First-principles data

formula  case  method  remark  result
homogeneous gas reaction in which GeCl₄ and AlH₃ swap ligands to yield GeHCl₃ and AlH₂Cl  -  transition-state theory with Eckart tunneling on PW6B95-D3(BJ)//ωB97X-D3(BJ)  not checked against measurements; part of the path wasn't followed, so the barrier may be higher; overstated, as the saddle lies below the reactants  log₁₀ of the rate coefficient in cm³ molecule⁻¹ s⁻¹ at 100 °C in the high-pressure limit -11.5; log₁₀ of the rate coefficient in cm³ molecule⁻¹ s⁻¹ at 200 °C in the high-pressure limit -11.9; log₁₀ of the rate coefficient in cm³ molecule⁻¹ s⁻¹ at 300 °C in the high-pressure limit -12.0; log₁₀ of the rate coefficient in cm³ molecule⁻¹ s⁻¹ at 400 °C in the high-pressure limit -12.2
amorphous InGaZnO4  Ga atom (bonded to 5 O; to 4 O without the defect; 2.64 Å from the defect) at interstitial H (charge -1; as a hydroxyl; nearest metals In at 2.4 Å, Zn at 2.5 Å, Ga at 2.6 Å, Zn at 2.9 Å and In at 3.0 Å)  HSE06 on r2SCAN geometries  such values missed their lab check; a learned potential made the glass; the structure isn't a minimum in HSE06; it may ionize in a larger cell; metals trap two of the electrons, and in HSE06 such forms are almost never as stable as charge +1  nuclear quadrupole coupling constant C_Q of ⁷¹Ga -16.8 MHz